| formula | space group | system | experimental value | method | result |
|---|---|---|---|---|---|
| K2BaSrI6 | R3 | (0001) in-plane biaxial strain of -1% | - | PBEsol | calculated minimum direct band gap 4.128 eV |
| In2SnF4 | I4/mmm | on the lattice of In2PbF4 | - | HSEsol+SOC | calculated minimum direct band gap 2.843 eV |
| ZnCd4SSe4 | Imm2 | shear strain of +4.5% between the [100] and [010] directions | - | PBEsol | calculated minimum direct band gap 0.556 eV |
| KRbTeSe | P3m1 | - | - | r2SCAN+D3(BJ) | calculated minimum direct band gap 1.330 eV |
| Sc2ZnO4 | R3m | - | - | LDA | calculated minimum direct band gap 2.956 eV |
| OsO4 | I-42m | pressure: 4 GPa | - | SCAN+rVV10 | calculated minimum direct band gap 3.291 eV |
| Bi2TlO4F | C2/m | - | - | HSE06 | calculated minimum direct band gap 2.728 eV |
| SnSH2 | Cm | keeping the GeSH2 lattice | - | r2SCANh | calculated minimum direct band gap 3.107 eV |
| Cs2NaTa3O9 | P-3m1 | - | - | HSE06 | calculated minimum direct band gap 3.337 eV |
| InGa6P7 | I-4m2 | keeping the InGa6As7 lattice | - | HISS | calculated minimum direct band gap 1.930 eV |
| RbLi2F3 | Immm | - | - | r2SCAN | calculated minimum direct band gap 8.322 eV |
| K2Ca2SbAs | P4mm | - | - | r2SCAN | calculated minimum direct band gap 1.986 eV |
| alpha-Bi2O3 | P21/c | ε_biax = +1.6% in the (001) plane, all other strains zero | unstrained Bi2O3 (β, tetragonal, P-421c): band gap = 2.58 eV | GW (G0W0 from PBEsol) | calculated minimum direct band gap 3.398 eV |
| InTaO4 | Cmmm | shear strain of +4.5% between the [010] and [100] directions | - | HLE17 | calculated minimum direct band gap 2.713 eV |
| YHBr2 | P63/mmc | - | - | HSE06+D3(BJ) | calculated minimum direct band gap 4.608 eV; orientationally averaged effective hole mass (harmonic average) 1.102 m_0; arithmetic mean of the Voigt and Reuss shear moduli 21.63 GPa; Hill Young's modulus EH 53.47 GPa; elastic stiffness c11 108.7 GPa; elastic stiffness c12 25.09 GPa |
| Ga2Al2N3P | Cmm2 | - | - | HSE06 | calculated minimum direct band gap 0.927 eV |
| B3 ZnO | - | +1.2% uniaxial deformation along [001] | unstrained ZnO (zinc blende, F-43m): band gap = 3.27 eV | GW (G0W0 from r2SCAN) | calculated minimum direct band gap 2.291 eV |
| wurtzite AlP | P63mc | - | AlP (zincblende, F-43m): smallest direct gap = 3.58 eV (300 K) | PBEsol | calculated minimum direct band gap 2.329 eV |
| Cd2Hg3Zn3Te8 | P3m1 | - | - | HSE06 | calculated minimum direct band gap 0.772 eV |
| LaCuS2 | P3m1 | shear strain of +1.5% between the [0001] and [1-100] directions | - | BEEF-vdW | calculated minimum direct band gap 1.854 eV |
| NaLiRaSnSe4 | I-4 | +1.2% uniaxial deformation along [001] | - | PBEsol | calculated minimum direct band gap 1.915 eV |
| NaAg4Cl5 | I4/mmm | +1.5% uniaxial strain along [001], other dimensions held | - | HISS+SOC | calculated minimum direct band gap 4.636 eV; E_strain 0.881 meV atom⁻¹; axial stress under uniaxial loading (tensile positive) 0.828 GPa |
| BiSb3P4Se4 | P1 | keeping the BiSb3P4S4 lattice | - | HSE06+D3(BJ) | calculated minimum direct band gap 1.280 eV |
| GaBNP | P3m1 | -1.2% biaxial strain in the (0001) plane | - | PBE0@PBE | calculated minimum direct band gap 2.062 eV |